{"formula": "quartz (silicon dioxide)", "sg": "P3₂21", "case": "Ga substitutional on Si, charge 0, spin 1/2, about C1 symmetry, nucleus: Si with 4 O at 1.60 to 1.62 Å, 4.06 Å from the atom with the most spin", "xc": "hybrid DFT (HSE06)", "remark": "HSE06, which gave the structure, may spread the hole too far", "Voronoi atomic spin population ρ [electrons]": 0.000, "Nd↑ − Nd↓ in the atom's PAW sphere [electrons]": 0.001}
{"formula": "elementary step SiCl₄* + * → SiCl₃* + Cl* on CoSi₂(111) with Si termination", "xc": "RPBE//rev-vdW-DF2", "remark": "not checked against measurements", "reaction energy E_rxn, non-interacting separate adsorbates [eV]": -0.33}
{"formula": "Zn–Pt pair (neutral atoms, isolated)", "case": "lowest state found, φ defined by V(r) = (Z_1Z_2e²/4πε_0r)φ(r)", "xc": "scalar-relativistic r²SCAN", "remark": "not checked against measurements; lacks spin-orbit coupling, which matters here", "screening function of the repulsive pair potential at 1.6 Å": 0.000414, "screening function of the repulsive pair potential at 1.8 Å": 8.7e-05, "screening function of the repulsive pair potential at 2 Å": -5.52e-05, "screening function of the repulsive pair potential at 2.2 Å": -0.000104}
{"formula": "Si₃₂C₁₆O₄₈H₃₂ model of organosilicate glass (SiCOH) in which one bridge in four is CH₂", "case": "one NO molecule, lowest-energy site in one cell, centered 2.93 Å from the nearest atom of the pristine glass, shortest contact N–O 2.76 Å", "xc": "PBE0-D3(BJ) on r²SCAN+rVV10 geometries", "remark": "not checked against measurements; the glass is a bond-switching model; the search can miss sites where the gas takes an electron or reacts", "dissolution energy (referenced to the free gas, negative if favorable) [eV]": -0.28}